Computed values

gaseous HfCl3(OSiH3), name: trichloro(siloxo)hafnium by ωB97M-V//ωB97X-D3(BJ) => energy of the optimised cation relative to the vertically ionised molecule -0.64 eV
freestanding (10-10)-oriented α-Al2O3 (corundum structure, R-3c) film 12 cation layers thick, indexed with a = 4.8 Å, b = 4.8 Å, c = 13.0 Å, clean slab biaxially strained by -2% by r2SCAN+rVV10 (remark: not checked against measurements) => effective CN in cation plane 1, numbered from the surface inward and averaged over both faces 3.9, effective CN in cation plane 2, numbered from the surface inward and averaged over both faces 4.8, effective CN in cation plane 3, numbered from the surface inward and averaged over both faces 5.3, effective CN in cation plane 4, numbered from the surface inward and averaged over both faces 5.8, effective CN in cation plane 5, numbered from the surface inward and averaged over both faces 5.8, effective CN in cation plane 6, numbered from the surface inward and averaged over both faces 5.8
cubic carbon (C) [Fd-3m, cubic], Se on C's site at the coherent twin boundary on (111), charge state 0 by PBEsol on r2SCAN geometries (remark: not checked against measurements; a lower structure may be missing) => ΔE_seg (site adjacent to the fault plane, nearest position, negative = segregation favored) -0.346 eV
CsCl-type ruthenium monoaluminide, Si substitutional on Al by r²SCAN (remark: not checked against measurements) => one third of the trace of the isotropic elastic dipole tensor, Tr(P)/3 (positive if the defect expands the lattice) -3.2 eV